Calculated properties

Calculations on monoclinic Dy2O3 (C2/m) with HSE06 (remark: 4f levels left out) yield a calculated band gap of 5.56 eV. As measured, Dy2O3 (Ia-3) has a band gap of 4.8 eV.
With r2SCAN, we obtain for interstitial He in Zr3InN (Cmcm) a change of the cell's net moment with one He atom added of 0.00 μB.
With r2SCAN, we obtain for Na2Ta4O11 (R-3c) a density of 7.69 g/cm³, an energy above competing phases of -7 meV/atom and a cohesive energy of 6.83 eV/atom. When it is measured, the density is 7.706 g/cm³ (natrotantite, calculated from X-ray cell).
Calculations on Sc₃Pt₅ (Cmmm) with r2SCAN yield a volume of 16.7 Å³ per atom.
Calculations on a (110)-oriented surface of Sc₂OsPb (Fm3̄m) with the study of adsorption in HSE06 (starting from r²SCAN's structures) yield an adsorption energy of O by HSE06 of -2.457 eV.
With RPBE, we obtain for a (112)-oriented surface of LaNi₂As₂ (P4/nmm) an adsorption energy of whole H2 in RPBE of -0.10 eV.
Calculations on a (211)-oriented surface of Zr₃Ge₂ (P4/mbm) with r2SCAN yield an adsorption energy of H by r2SCAN of -1.33 eV.
With r²SCAN, of the electrons alone, at long wavelengths, we obtain for Ag₂Te₄O₁₁ (P1̄) a birefringence of 0.148 and a refractive index of 2.293.
Calculations on Fe₂GeO₅ (P1̄) with HSE06 yield a calculated least direct gap of 3.25 eV, a density of 4.97 g/cm³ and an energy above competing phases of 18 meV/atom.
Calculations on Nb₅Ga₁₃ (Cmmm) with r2SCAN yield a formation energy of -0.36 eV per atom.
With r²SCAN+U, we obtain for the (010) surface of Li4Ti5V3O16 (Cm) an adsorption energy of H on an anion of -0.10 eV.
Calculations on PbCd₁₆Zn₇Se₁₆S₈ (Pm) with HSEsol yield a calculated band gap with spin-orbit coupling of 1.48 eV, a density of 5.45 g/cm³ and an energy above competing phases of 42 meV/atom.